TaV4W3 in Pmmm was studied in DFT-r2SCAN, where its DOS at the Fermi level equals 1.03 per eV per atom.
Within DFT-r2SCAN, Nb3Ru2Au in P4/mmm is found to have a DOS at the Fermi level of 0.77 per eV per atom.